DFT (PBEsol) gives Ta3MoW2N6 (tantalum molybdenum tungsten nitride) (P3) a ΔE_mix vs. P-6 TaMoN2 and P-6 TaWN2 of -1.753 meV/atom.